| compound | space group | method | result |
|---|---|---|---|
| LaV2Si2C | P4/mmm | r²SCAN | heat of formation -0.68 eV/atom |
| Hf2ZrGeSe8 | Cmmm, no. 65 | r²SCAN | heat of formation -1.03 eV/atom |
| Cu2CdSnS4 | C2, no. 5 | MACE-MPA-0 (machine-learned potential) | relative energy vs. I-42m ordering 8.761 meV atom⁻¹ |
| Sc2Au2Zn3 | C2/m, no. 12 | r²SCAN | mean atomic volume 17.6 Å³ per atom |
| La4Bi3Te | P2/c, no. 13 | HSE06 | N(E) within ~0.4 eV of EF 0.274 states/eV per atom |
| Sc4BiSe3 | P2/c, no. 13 | GGA-PBEsol | mean atomic volume 21.2 Å³ per atom |
| TlMnOSe | P4/nmm, no. 129 | HSE06 | magnetic moment 0.99 Bohr magnetons per atom |
| Sn2VS4Te2 | Cm, no. 8 | MS1 | N(E) within ~0.2 eV of EF 0.295 states/eV per atom |